DFT results

AgMg5O6 (C2/m) was studied in r2SCAN, where its computed smallest direct gap equals 0.89 eV.
C<sub>10</sub>H<sub>18</sub>N<sub>2</sub>O<sub>7</sub>Zn (P-1, No. 2) was studied in r²SCAN+rVV10, where its computed smallest direct gap equals 3.91 eV.
Within HSE06, SrGeTeO6 (P312) is found to have a computed smallest direct gap of 5.32 eV, a computed E<sub>gap</sub> with SO coupling of 5.14 eV and a computed smallest direct gap including spin–orbit coupling (SOC) of 5.31 eV.
cryolite-type CuF<sub>6</sub>Na<sub>3</sub> was studied in HSE06, where its computed smallest direct gap equals 4.45 eV.